[LDA] MoWS₄ in P-6m2: volume = 17 Å³ per atom
[PBE] Ga₃ScO₆ in R3: volume = 11 Å³ per atom
[PET-OMAD-S+D3(BJ) (machine-learned potential)] Cu₂WS₄ (copper tungsten sulfide) in P-42m: volume = 20 Å³ per atom
[MACE-MPA-0 (machine-learned potential)] TaNbC2 in P4/mmm: volume = 11 Å³ per atom